{"compound": "BaRhGa3", "space_group": "Imma", "method": "r2SCAN meta-GGA", "density of electronic states at εF [per eV per atom]": 0.33}